First-principles data

## Al6WO12 [R-3]
MS1 results
remark: doubtful
electron effective mass: 6.34 m_e

## Ca2SnPb3Te6 [C2]
DFT (LDA) results
remark: doubtful
electron effective mass: 0.13 m_e

## orthorhombic Zn2TiSe2S2 [Fmm2]
DFT-PBEsol results
electron effective mass: 0.56 m_e

## cubic TlRbHgTe [F-43m]
TASK results
electron effective mass: 0.52 m_e

## orthorhombic Ra3SrO4 [Cmmm]
DFT (LDA) results
electron effective mass: 0.50 m_e

## tetragonal SrZrO2Te [P4mm]
TASK results
electron effective mass: 0.44 m_e

## ZnAl2SnO6 [R3]
DFT (r2SCAN) results
electron effective mass: 0.35 m_e

## orthorhombic Pb2CdSSe2 [Imm2]
r2SCAN+SOC results
remark: doubtful
electron effective mass: 0.24 m_e

## tetragonal Ga4AsPSb2 [I-4]
HSE12 results
electron effective mass: 0.07 m_e

## monoclinic InAlSe3 [C2/m]
HSE06+D3(BJ) results
remark: doubtful
electron effective mass: 0.18 m_e

## monoclinic AuBO2 [Cc]
MGGAC results
electron effective mass: 1.55 m_e

## monoclinic MgPb4Se5 [C2/m]
DFT-PBEsol results
electron effective mass: 0.19 m_e

## tetragonal Cu4TiTe4 [I-42m]
DFT-PBEsol results
electron effective mass: 0.80 m_e

## monoclinic Pt2Cl5F3 [Cm]
hybrid DFT (HSE06) results
electron effective mass: 0.68 m_e

## tetragonal SrMg2P2 [I4/mmm]
DFT-PBEsol results
electron effective mass: 0.27 m_e

## hexagonal CsCaAt3 [P6_3/mmc]
r2SCAN+D3(BJ)-ATM results
electron effective mass: 0.39 m_e

## tetragonal AlB4N5 [I-4m2]
GFN1-xTB (tight binding) results
electron effective mass: 2.21 m_e

## orthorhombic MgHg2Se3 [Cmc2_1]
DFT (r2SCAN) results
electron effective mass: 0.08 m_e

## Mg2ScNbO6 [Fm-3m]
BEEF-vdW results
electron effective mass: 0.28 m_e

## monoclinic Au2HgGeS2Te2 [C2]
optPBE-vdW results
electron effective mass: 0.27 m_e

## NaRhTe2 [R-3m]
r2SCAN+D3(BJ)-ATM results
electron effective mass: 0.40 m_e

## monoclinic CsBiSeS [Cm]
PBEsol+D3 results
electron effective mass: 0.19 m_e

## orthorhombic SrCO3 [Imm2]
r2SCAN+D3(BJ) results
electron effective mass: 0.60 m_e

## tetragonal La3LuAu4O4 [I4mm]
r2SCAN+D3(BJ) results
remark: doubtful: the gap is so narrow that the bands may be inverted
electron effective mass: 0.11 m_e